Calculated properties

* monoclinic hafnia, Ru interstitial (Ru_i), M_tot = 2 μ_B at q = +2, M_tot = 1 μ_B at q = +1: DD-r²SCAN (remark: the spin is unsure; the host also self-traps holes; such barriers missed their lab check, and real ones can be far lower) classical thermal barrier for hole capture from the 1D configuration-coordinate model, starting charge state +1 1.51 eV, nonradiative hole capture barrier in the Marcus approximation, charge state +1 before capture 1.46 eV
* monoclinic ZrO2, space group P21/c, with Lu on 12.5% and Nb on 12.5% of cation sites, relaxed lattice parameters and positions (zero stress), one Zr24Lu4Nb4O64 SQS, no configurational averaging: DFT-PBEsol (remark: not checked against measurements) energy difference from the polar Pca2_1 phase, E − E(Pca2_1) -41.8 meV per formula unit
* NiSi2 [Fm-3m], randomly placed C atoms on Si sites, 5.8 per 100 lattice sites, or 9% of the Si sites: DFT-PBEsol (remark: many defects may have changed form on relaxing) electronic density of states at the Fermi energy, N(EF) 0.28 states/(eV atom)
* hydrogen-terminated Si(001)-2×1 surface with SB steps in the non-rebonded configuration, reaction SiCl2(g) + H* → SiHCl2* (insertion in a surface bond) at a surface Si atom at a step's edge, lateral cell area of 4.73 nm²: transition-state theory on rev-vdW-DF2//r²SCAN+rVV10 (remark: not checked against measurements) log10 k (s⁻¹) for barrier crossing from the adsorbed state, 800 °C 8.8, log10 k (s⁻¹) for barrier crossing from the adsorbed state, 1000 °C 9.3
* cyclo[CH2CH2CHCHCH2CHCHCH]* → cyclo[CH2CHCHCHCH2CHCHCH]* + H* on Al-terminated θ-CuAl2(001): rev-vdW-DF2 C-H bond length in the transition state (breaking bond) 1.60 Å, absolute value of the transition-state imaginary frequency, frozen slab 1027 1/cm, Bader charge on the adsorbate in the transition state (net) -2.78 e, zero-point energy contribution to the forward activation barrier -0.23 eV
* α-cristobalite SiO2(101) slab with single (Q3) silanols at a coverage of 4.9 nm⁻², Si atom (in H3OSi; bonded to 2 H and O, and to O of the surface) of the adsorbed product of the step O-SiH2I* + H2O → O-SiH2(OH)* + HI (earlier: SiH2I2 binds at O-H and loses I as HI), adsorption density 0.61 nm⁻²: r²SCAN on r²SCAN+rVV10 geometries (remark: the product may have lower forms) net Bader charge of the silicon atom in the ground state 2.94 e, final-state partial charge on Si from Bader analysis, including the charge of the core hole 2.62 e, adsorbate Bader electron gain in the core-hole state (overstates charge transfer) 0.23
* gas-phase DEA channel Mo(CO)2(PF3) + e⁻ → Mo(CO)2⁻ + PF3: r²SCAN-D4//ωB97X-D3(BJ) (remark: not checked against measurements) thermochemical threshold Eth(0 K) 1.14 eV
* clean W(110), reaction HfCp2Me2 → Hf(C5H5)2Me* + Me* (HfCp2Me2 = bis(cyclopentadienyl)dimethylhafnium) at a full inhibitor layer of ethanol (bound by EtOH → C2H5O* + ½ H2; 6.7 per nm²), less one molecule per cell,, surface cell area 1.48 nm², p = 10 Pa: transition-state theory on r²SCAN+rVV10 (remark: not checked against measurements; a product has no bond to the surface, and might desorb; an unconfirmed saddle; the product can fall back, so it assumes a further step that takes 1 s; the reference layer relaxed to a lower form; with estimated vibrations) log10(net TOF / s⁻¹) at 150 °C, without competing reactions -22.5, log10(net TOF / s⁻¹) at 250 °C, without competing reactions -19.5, log10(net TOF / s⁻¹) at 350 °C, without competing reactions -18.9
* the gas-phase dissociation SiOF2 → SiF2 + O: PBE0-D3(BJ)//ωB97X-D3(BJ) (remark: not checked against measurements) D_0 5.11 eV
* H3O⁺-mediated hydrolysis of the Si–C bond of the SiC or SiCO model cluster Si(OH)3-C(SiH3)3 in water, extra explicit waters: 3, etchant: 1 M, mechanism: associative: PBE0-D3(BJ)/SMD//B3LYP-D4 (remark: this method missed its lab check; probably too high, as the hydronium must stay beside the bond) Gibbs free energy barrier at 25 °C (largest rise from the reactants or any preceding minimum) 169.0 kJ mol⁻¹, lg(k/s⁻¹) per bond from Eyring theory at 25 °C and c(etchant) = 1 mol/L -16.8
* the aqueous cleavage of the Ge-Si bond of Ge(SiH3)(OH)2-SiH3 (a cluster model of SiGe) by HF2⁻, 1 further explicit water, etchant at 1 mol/L, associative path: ωB97M-V/SMD//B3LYP-D4 (remark: this method missed its lab check; rough, as its top isn't a saddle; with so few waters the separated reactants lie too high, so the etchant seems too reactive; ωB97M-V's barriers for Ge and SiGe are far above those from measured etch rates) gas-phase electronic contribution to the activation free energy at 25 °C -27.0 kJ mol⁻¹, continuum solvation component of the Gibbs free energy barrier at 25 °C 101.5 kJ mol⁻¹, zero-point component ΔE_ZPE of the Gibbs activation energy at 25 °C 4.4 kJ mol⁻¹, thermal enthalpy contribution to ΔG‡ at 25 °C -0.9 kJ mol⁻¹, entropic contribution (−TΔS‡) to the Gibbs free energy of activation at 25 °C 51.6 kJ mol⁻¹
* gas-phase dissociative electron attachment e⁻ + BMe(OMe) → BMe + OCH3⁻: ωB97M-V//ωB97X-D3(BJ) (remark: not checked against measurements) thermochemical threshold Eth(0 K) 3.07 eV
* PZO [Pbam, #55], Ag atom occupying a Pb lattice site (Ag_Pb), at the 4h position with 8 O nearest neighbours, average bond length 2.73 Å: hybrid DFT (HSE06) maximum stable charge state, q_max 1 e
* W/TaN/W sandwich with bcc (110) metal and a 11-plane, Ta-terminated B1 TaN(111) interlayer, films in order from the bottom, supercell of 6/5/6 surface cells, strained ≤ 1.3% to match, close-packed rows of each film at 19° then 19° to those of the film below: DFT (r2SCAN) (remark: an idealized interface) lower tungsten net Bader charge per unit area -2.5 e/nm², areal Bader charge density of the TaN 5.0 e/nm², upper tungsten net Bader charge per unit area -2.5 e/nm²
* dissociative electron ionisation of an isolated OsOCl molecule into OsO⁺, atomic chlorine and 2 outgoing electrons: PBE0-D3(BJ)//ωB97X-D3(BJ) (remark: not checked against measurements; a ground state's spin is unsure) thermochemical threshold Eth(0 K) 13.35 eV
* amorphous InGaZnO4 with a low mass density of 5.53 g cm⁻³, Zn atom (bonded to 4 O; 3.34 Å from the defect) at an O vacancy holding one H (charge -1; as H on metal; the missing O was bonded to 1 In, 1 Ga and 1 Zn; nearest metals Zn at 1.8 Å, In at 2.4 Å, Ga at 2.8 Å, In at 2.9 Å and Zn at 3.0 Å): HSE06 on r²SCAN geometries (remark: such values missed their lab check; a learned potential made the glass; metals trap two of the electrons, and in HSE06 such forms are almost never as stable as charge +1; includes a lasting rearrangement of the glass) zinc-67 quadrupolar coupling C_Q 27.9 MHz
* gaseous CuCl(C2Me2), name: (2-butyne)chlorocopper: r²SCAN-D4//ωB97X-D3(BJ) (remark: not checked against measurements) adiabatic electron affinity 0.60 eV, VDE (anion) 2.36 eV
* Gd-doped polar orthorhombic Hf0.5Zr0.5O2 (Pca2₁) with Gd on 6.25% of cation sites and charge-compensating vacancies on 1.56% of O sites, -2% biaxial strain relative to the polar phase's (001) plane, lowest-energy orientation for this phase, one Hf15Zr15Gd2O63 SQS cell: DFT (r2SCAN) (remark: not checked against measurements) shortest edge length of the pseudo-cubic unit cell 4.969 Å, bpc (apc ≤ bpc ≤ cpc) 5.178 Å, pseudocubic long-axis length 5.306 Å
* cassiterite (stannic oxide), Ga atom occupying a Sn lattice site (Ga_Sn), each chemical potential set to the energy per atom of the pure element: r²SCAN with HSE06 band edges (remark: not checked against measurements) formation energy for EF in the middle of the band gap 1.55 eV, most stable charge state with the Fermi level at midgap -1 e
* monoclinic (P21/c) HfO2 with Al on 12.5% of the cation sites, Ce on 6.25% of the cation sites and compensating vacancies on 3.12% of the O sites, stress-free, one quasi-random Hf26Al4Ce2O62 cell: r²SCAN+rVV10 monoclinic angle 99.0 °, volume per cation site 33.96 Å^3
* BaSnO3 in its perovskite form, stress-free, space group Pm-3m, pseudocubic axes a ≤ b ≤ c: r²SCAN+rVV10 (remark: not checked against measurements) mean angle subtended at a shared anion by adjacent octahedral cations 180.0 °
* cleavage of hydrogen from surface-bound SiHN(CH3)2, with SiN(CH3)2 and H both staying adsorbed, on TaSi2(10-12) terminated by silicon: r²SCAN+rVV10//rev-vdW-DF2 (remark: the same calculation in rev-vdW-DF2 missed its lab check) Ea from the adsorbed reactant 0.21 eV
* pseudomorphic Co on bare TiN(111), ending in Ti: r²SCAN+rVV10 (remark: this method missed its lab check on wetting; the slab's magnetism may be an artefact) cohesive energy per atom of the first monolayer on the substrate, including film–substrate bonding, vs. free atoms (positive = bound) 4.74 eV
* the gas-phase reaction Cl2 → 2 Cl: a collision-limit estimate on r²SCAN-D4//PBE0-D3(BJ) with Lindemann falloff (remark: not checked against measurements) decadic logarithm of the maximum rate coefficient in s⁻¹ at 300 °C in 100 Pa of N2 -14.9